Crystal	Space group	Theory	Computed Eg^dir [eV]	Reciprocal of the direction-averaged inverse hole effective mass [mₑ]
Li4Pb2S5O	#8	HSE06	1.349	1.205